Relaxed structures from a DFT study of an ordered monolayer of the thiol C8H18S (R-SH → RS* + H*, R = octyl, H* on a surface anion) on bare wurtzite ZnO(10-10)

They can include metastable forms, forms that only their symmetry keeps from distorting, and reference structures, such as a clean host or a free molecule. Many lattices were held, and may come from another functional. Learned potentials proposed many of the starting structures, and made any amorphous part.

A slab (16 C, 36 H, 24 O, 2 S and 24 Zn atoms), relaxed in rev-vdW-DF2 with the first 24 atoms held:
102
Lattice="9.677 0 0 0 5.1962 0 0 0 42" pbc="T T F"
O 1.611 1.972 1
O 4.837 1.972 1
O 8.062 1.972 1
Zn 1.607 0.163 1.344
Zn 4.833 0.163 1.344
Zn 8.059 0.163 1.344
Zn 3.224 2.578 1.815
Zn 6.45 2.578 1.815
Zn 9.676 2.578 1.815
O 3.22 4.541 1.964
O 6.446 4.541 1.964
O 9.671 4.541 1.964
O 0.003 1.941 3.765
O 3.228 1.941 3.765
O 6.454 1.941 3.765
Zn -0.001 5.179 3.878
Zn 3.225 5.179 3.878
Zn 6.45 5.179 3.878
Zn 1.616 2.556 4.675
Zn 4.841 2.556 4.675
Zn 8.067 2.556 4.675
O 1.612 4.53 4.758
O 4.838 4.53 4.758
O 8.064 4.53 4.758
O 1.582 1.943 6.577
O 4.884 1.937 6.587
O 8.053 1.953 6.626
Zn 1.611 5.163 6.642
Zn 4.868 5.15 6.654
Zn 8.048 5.163 6.654
Zn 3.232 2.533 7.496
Zn 9.675 2.544 7.602
O 3.225 4.516 7.553
O 6.466 4.532 7.648
O 9.676 4.537 7.611
Zn 6.45 2.534 7.663
O 3.207 1.882 9.336
Zn 3.341 5.112 9.44
O 0.014 1.96 9.517
Zn 9.669 5.185 9.451
O 6.412 1.933 9.588
Zn 6.352 5.135 9.556
O 1.608 4.463 10.401
O 8.072 4.466 10.431
Zn 1.649 2.426 10.524
Zn 4.7 2.574 10.459
O 4.818 4.474 10.48
Zn 8.04 2.451 10.624
H 1.785 4.901 11.275
H 8.131 4.948 11.32
S 2.932 1.582 12.214
S 8.517 1.439 12.588
H 6.16 1.122 13.144
H 6.281 3.594 13.205
H 1.04 3.657 13.329
C 7.022 1.598 13.644
H 1.341 1.198 13.912
C 2.184 1.903 13.86
C 6.682 3.026 14.069
C 1.676 3.305 14.165
H 2.518 4.015 14.257
H 7.604 3.546 14.388
H 7.251 0.992 14.537
H 2.931 1.586 14.606
H 4.765 2.453 14.883
H 4.753 4.955 14.918
H 9.424 5.098 15.074
C 5.662 3.008 15.212
H 9.657 2.575 15.266
C 0.83 3.262 15.444
C 5.236 4.38 15.733
C 0.295 4.614 15.908
H 6.132 4.958 16.029
H 1.14 0.091 16.148
H 6.086 2.424 16.053
H 1.419 2.804 16.263
H 3.399 3.688 16.646
H 3.311 1.001 16.719
H 8.034 1.189 16.839
H 8.187 3.855 16.866
C 4.291 4.276 16.932
C 9.053 4.495 17.125
C 3.848 0.427 17.501
C 8.554 0.643 17.652
H 4.787 3.694 17.732
H 4.738 1.032 17.759
H 9.42 1.274 17.929
H 9.586 3.961 17.936
H 1.963 2.234 18.546
H 2.061 4.892 18.475
H 6.613 2.435 18.585
H 6.748 5.085 18.571
C 2.952 0.298 18.734
C 7.615 0.515 18.852
C 2.515 1.648 19.3
C 7.13 1.866 19.376
H 3.489 4.92 19.512
H 3.386 2.25 19.608
H 7.975 2.483 19.721
H 8.133 5.163 19.661
H 1.859 1.53 20.178
H 6.429 1.751 20.218
